PBE0-D3(BJ)/SMD//B3LYP-D4 predicts that the wet-etch step in which HF in water breaks the Ti-O bond of the TiO2 cluster model Ti(OH)3-OTi(OH)3 (6 further explicit waters, etchant at 1 mol/L, a path on which the metal first binds the new group) (remark: this method missed its lab check; the metal has fewer neighbors than in many solids, so may react far more easily than its film; the metal may hold too few waters; ωB97M-V's barriers on metals are below measured ones; forms with a further bridge, which can be much lower, were left out) has a free energy of activation ΔG_act (25 °C, max. rise from reactants or any prior minimum) of 45.7 kJ mol⁻¹ and a log10 of the Eyring rate constant per bond (s⁻¹) at 25 °C and 1 M etchant of 4.8.
PBE0-D3(BJ)/SMD//B3LYP-D4 gives the HF-containing peracetic acid (aq) oxidation of the Si-Ge bond of SiH2(OH)-GeH3 (SiGe cluster model) (3 further explicit waters, etchant at 1 mol/L, its parts already together, a second alternative to the lowest path found, multistep oxidation) (remark: this method missed its lab check; ωB97M-V's barriers for Ge and SiGe are far above those from measured etch rates) a free energy of activation ΔG_act (25 °C, max. rise from reactants or any prior minimum) of 77.2 kJ mol⁻¹.
r2SCAN-D4/SMD//B3LYP-D4 predicts that neutral Mo–O bond hydrolysis in MoO2(OH)–OMoO2OH (MoO3 cluster model) in water (1 further explicit water, in pure water, hydrolysis) (remark: this method missed its lab check; the metal has fewer neighbors than in many solids, so may react far more easily than its film; the metal may hold too few waters; ωB97M-V's barriers on metals are below measured ones; forms with a further bridge, which can be much lower, were left out) has a free energy of activation ΔG_act (25 °C, max. rise from reactants or any prior minimum) of 24.3 kJ mol⁻¹ and a base-10 logarithm of the per-bond Eyring rate (s⁻¹) in neat water at 25 °C of 8.5.
r2SCAN-D4/SMD//B3LYP-D4 gives the aqueous cleavage of the Ge-O bond of Ge(OH)3-OSiH3 (a cluster model of SiGe's oxide) by OH⁻ (4 further explicit waters, etchant at 1 mol/L, associative path) (remark: this method missed its lab check) a free energy of activation ΔG_act (25 °C, max. rise from reactants or any prior minimum) of 24.9 kJ mol⁻¹ and a log10 of the Eyring rate constant per bond (s⁻¹) at 25 °C and 1 M etchant of 8.4.
LC-ωPBE-D3(BJ)/SMD//B3LYP-D4 gives the aqueous cleavage of the W-O bond of WO2(OH)-OWO2OH (a cluster model of WO3) by H2O2 (keeping its O-O bond) (3 further explicit waters, etchant at 1 mol/L, an alternative to the lowest path found, a path on which the metal first binds the new group) (remark: this method missed its lab check; the metal has fewer neighbors than in many solids, so may react far more easily than its film; the metal may hold too few waters; ωB97M-V's barriers on metals are below measured ones; forms with a further bridge, which can be much lower, were left out) a free energy of activation ΔG_act (25 °C, max. rise from reactants or any prior minimum) of 65.3 kJ mol⁻¹.
r2SCAN-D4/SMD//B3LYP-D4 gives aqueous Si-O bond breaking by two HF etchant molecules in the Si(OSiH3)(CH3)2-OSiH3 cluster model of low-k carbon-doped oxide (3 further explicit waters, etchant at 1 mol/L, its parts already together, an alternative to the lowest path found, associative path) (remark: this method missed its lab check) a free energy of activation ΔG_act (25 °C, max. rise from reactants or any prior minimum) of 76.2 kJ mol⁻¹.
DLPNO-CCSD(T)/CBS//B3LYP-D4 plus ωB97M-V/SMD solvation predicts that the splitting of the Si–Si bond of the Si model cluster SiH3-SiH3 on reaction with the NH2O⁻ anion under aqueous conditions (3 further explicit waters, etchant at 1 mol/L, associative path) (remark: this method missed its lab check) has a free energy of activation ΔG_act (25 °C, max. rise from reactants or any prior minimum) of 49.1 kJ mol⁻¹ and a log10 of the Eyring rate constant per bond (s⁻¹) at 25 °C and 1 M etchant of 4.2.
ωB97M-V/SMD//B3LYP-D4 gives OH⁻ attack on a Cd(OH)(H2O)2-TeH cluster representing CdTe with Cd–Te bond rupture in aqueous medium (3 further explicit waters, etchant at 1 mol/L, hydrolysis) (remark: this method missed its lab check; the metal has fewer neighbors than in many solids, so may react far more easily than its film; the metal may hold too few waters; ωB97M-V's barriers on metals are below measured ones) a free energy of activation ΔG_act (25 °C, max. rise from reactants or any prior minimum) of 56.0 kJ mol⁻¹ and a log10 of the Eyring rate constant per bond (s⁻¹) at 25 °C and 1 M etchant of 3.0.
r2SCAN-D4/SMD//B3LYP-D4 gives Mo–N bond scission by H3PO4(aq) in the MoO2(OH)-NHMoO2OH cluster model of an oxidized Mo nitride surface (3 further explicit waters, etchant at 1 mol/L, an alternative to the lowest path found, a path on which the metal first binds the new group) (remark: this method missed its lab check; rough, as a constrained structure stands in for a saddle; the metal has fewer neighbors than in many solids, so may react far more easily than its film; the metal may hold too few waters; ωB97M-V's barriers on metals are below measured ones; forms with a further bridge, which can be much lower, were left out) a free energy of activation ΔG_act (25 °C, max. rise from reactants or any prior minimum) of 20.6 kJ mol⁻¹.
LC-ωPBE-D3(BJ)/SMD//B3LYP-D4 gives the aqueous cleavage of the Si-O bond of SiF-O at a corner of the cube Si8O12, whose other corners bear H (a cluster model of SiO2) by OH⁻ (3 further explicit waters, etchant at 1 mol/L, associative path) (remark: this method missed its lab check) a free energy of activation ΔG_act (25 °C, max. rise from reactants or any prior minimum) of 60.8 kJ mol⁻¹ and a log10 of the Eyring rate constant per bond (s⁻¹) at 25 °C and 1 M etchant of 2.1.
LC-ωPBE-D3(BJ)/SMD//B3LYP-D4 gives Si-N bond breaking by H2O (aqueous, Si3N4 cluster model SiF3-N(SiH3)2) (4 further explicit waters, in pure water, associative path) (remark: this method missed its lab check; ωB97M-V's Si-N barriers are far below those from measured etch rates) a free energy of activation ΔG_act (25 °C, max. rise from reactants or any prior minimum) of 33.7 kJ mol⁻¹ and a base-10 logarithm of the per-bond Eyring rate (s⁻¹) in neat water at 25 °C of 6.9.
LC-ωPBE-D3(BJ)/SMD//B3LYP-D4 predicts that the oxidation of the Ga–As bond in the GaAs cluster model GaCl2(H2O)-AsH2 by Br2 in aqueous solution (3 further explicit waters, etchant at 1 mol/L, multistep oxidation) (remark: this method missed its lab check; the metal has fewer neighbors than in many solids, so may react far more easily than its film; the metal may hold too few waters; ωB97M-V's barriers on metals are below measured ones) has a free energy of activation ΔG_act (25 °C, max. rise from reactants or any prior minimum) of 1.3 kJ mol⁻¹ and a log10 of the Eyring rate constant per bond (s⁻¹) at 25 °C and 1 M etchant of 12.6.